Computed values

Calculations on Cd on the Zn site (Cd_{Zn}) in SrIrZnO₅ (strontium iridium zinc oxide) (No. 15) (1 in every 4 substituted) with optB88-vdW (remark: doubtful: it includes the strain energy of another functional's geometry) yield an energy of substitution of 1.39 eV.